[r2SCAN] monoclinic In4GaPAs4 in Cm, monoclinic, neutral missing arsenic atom (site 3 of 4), 30-atom cell: average outward displacement of the defect's nearest neighbors = -0.037 Å, displacement d_max of the most displaced host atom = 0.562 Å
[r2SCAN+SOC] tetragonal Ta3B2 in P4/mbm, tetragonal, tellurium-for-boron substitution, 1 in 12 (remark: doubtful: it includes the strain energy of another functional's geometry): energy of substitution = 5.0 eV
[HSE06] Mo4As3P in Pm, Ni substituting for As (site 1 of 3), 1 in 12: energy of substitution = 1.9 eV
[r2SCAN] trigonal Fe2Ga3(0001) slab in P-3m1, trigonal, 14.6 Å film: vacuum work function = 4.8 eV
[LDA (VWN)] rhombohedral Ag3Cu4(11-20) slab in R-3m, rhombohedral, 6.8 Å film (remark: doubtful: the k-mesh, or the interpolation on it, may be too coarse): mean density of states in a window of roughly ±0.2 eV centred on E_F = 0.340 states/eV per atom
[PBEsol] Ca2SnO4 in Pbam, (100) surface, 8.6 Å film: ionization potential = 5.6 eV
[HSE06+D3(BJ)] orthorhombic Ta2NbMoSe8 in Imm2, orthorhombic, phosphorus-for-selenium substitution (site 4 of 4), 1 in 16 (remark: doubtful: the cells may differ in a second way, such as a distortion that only some of them made, so their differences needn't come from the stated change): mean density of states in a window of roughly ±0.4 eV centred on E_F = 0.353 states/eV per atom
[HSE06] orthorhombic ZrHf2S in Cmcm, orthorhombic: atomic volume = 19 Å³ per atom
[HSE06] Ta3CrSe8 in P-6m2, neutral Se vacancy (site 4 of 4), 36-atom cell (remark: not the ground state): total spin magnetic moment of the cell = 1.227 Bohr magnetons, highest spin magnetic moment among all atomic sites = 3.088 Bohr magnetons
[MACE-MPA-0 (machine-learned potential)] tetragonal Mg3HfZr12 in P4/mmm, tetragonal, neutral missing zirconium atom (site 4 of 5), 32-atom cell, from the pure elements: formation energy = 2.1 eV
[HSE06] weberite (Na2MgAlF7), chlorine-for-fluorine substitution (next to 1 Al), 1 in 28: unit-cell edge length a = 7.105 Å, length of lattice vector b = 10.06 Å, c-axis lattice parameter = 7.481 Å, mean dopant–nearest-neighbour distance = 2.314 Å, volume change per atom = 2.736 %
[PBEsol] monoclinic LaSe2 in P2_1/c, monoclinic: ΔH_f = -1.8 eV atom⁻¹
[optB88-vdW] tetragonal RhPt3 in I4/mmm, tetragonal: mean density of states in a window of roughly ±0.4 eV centred on E_F = 1.620 states/eV per atom
[r2SCAN+rVV10] Sr2NiH5 in I4mm: atomic volume = 13 Å³ per atom
[PBEsol] VWGe4 in C2/m, (110) surface, 6.1 Å film: vacuum work function = 4.7 eV
[HSE06] tetragonal Cu7GaSi2(100) slab in I4/mmm, tetragonal, 5.9 Å film (remark: doubtful: it includes the strain energy of another functional's geometry): surface energy per unit area = 1.1 J m-2
[HISS] monoclinic Ge8S3Se3Te2 in Cm, monoclinic, aluminum-for-germanium substitution (site 2 of 6), 1 in 16: computed maximum gap around the Fermi energy = 0.797 eV, computed energy gap between occupied and unoccupied states = 0.797 eV, total spin magnetic moment of the cell = 1 Bohr magnetons, highest spin magnetic moment among all atomic sites = 0.259 Bohr magnetons
[LDA] tetragonal Ti2Ag in I4/mmm, tetragonal, sodium-for-silver substitution, 20% Na: mean density of states in a window of roughly ±0.4 eV centred on E_F = 0.870 states/eV per atom
[HSEsol] Ti2Rh in I4/mmm, (001) surface, 4.8 Å film: computed band gap = 0.0 eV; vs lab value: bulk Ti2Rh (phase not stated): band gap = 0 eV (a metal, no gap)
[PBEsol] trigonal PdAuSb2(10-10) slab in P-3m1, trigonal, 3.7 Å film: mean density of states in a window of roughly ±0.2 eV centred on E_F = 0.232 states/eV per atom
[LDA] TaCo3 in P63/mmc, Ni substituting for Co, 1 in 18 (remark: doubtful: it includes the strain energy of another functional's geometry): energy of substitution = -0.1 eV
[PET-OMat-S (machine-learned potential)] tetragonal CoSn2(100) slab in I4/mcm, tetragonal, 9.4 Å film: surface energy per unit area = 0.7 J m-2
[r2SCAN] orthorhombic CaH2F4 in Fddd, orthorhombic: ΔH_f = -2.8 eV atom⁻¹
[r2SCAN] SrMg2Sn2 in P4/nmm: atomic volume = 28 Å³ per atom